* amorphous In-Zn mixed oxide with a molar In-to-Zn ratio of 1:3, O atom (bonded to 1 In and 3 Zn; 3.27 Å from the defect) at an O vacancy (charge +2; the missing O was bonded to 3 In and 1 Zn; nearest metals Zn at 1.7 Å, In at 2.6 Å, In at 2.7 Å, In at 2.8 Å and Zn at 3.2 Å): r²SCAN (remark: such values missed their lab check; a learned potential made the glass; includes a lasting rearrangement of the glass) electric quadrupole coupling constant C_Q of the O-17 nucleus -2.49 MHz, asymmetry ηQ of the quadrupole coupling tensor 0.44
* bare bixbyite In2O3(111) surface, reaction InCl3(NH3)* + NH3(g) → InCl3(NH3)2* at a top In atom (originally bonded to 5 O), surface unit cell of 1.78 nm²: HSE06-D3(BJ)//r2SCAN+rVV10 (remark: not checked against measurements; a state may be metastable) reaction energy ΔE for taking up the ligand -1.23 eV